DFT results

formula	case	theory	remark	decelerating force on the departing fragment at 596.02 fs [eV/Å]	decelerating force on the departing fragment at 749.02 fs [eV/Å]	decelerating force on the departing fragment at 887.02 fs [eV/Å]
reconstructed m-HfO2(001) (initially bare) with 5.7 per nm² of O→2 Cl substitutions	recoil ejection of HfCl2 from the surface, single trajectory, 3.963 eV kick to the whole HfCl2 group along the outward normal (1 Hf-O and 2 Hf-Cl surface bonds, Hf 1.98 Å below the topmost atom), 1.06 nm² cell at 0 K, fragment taken as the kicked atoms with the ligands they carried, less any lost on the way	r²SCAN molecular dynamics	may be off, as the trajectory didn't conserve energy well	-0.36	-0.88	0.89